Compound & Symmetry & Case & Method & Work function φ [eV] \\
\hline
(1 3 $\bar{1}$) monoclinic Hf2 Ni6 Pt1 surface & #12 & without spin polarization & r2SCAN meta-GGA & 4.3 \\
(4 0 1) monoclinic In2 Ti5 surface & #12 & - & r2SCAN meta-GGA & 4.2 \\
CoAlSi & P21/m & (001) surface, no spin & r2SCAN meta-GGA & 3.9 \\
Zr2CuAs & P21/m & (011) surface & r2SCAN meta-GGA & 3.5 \\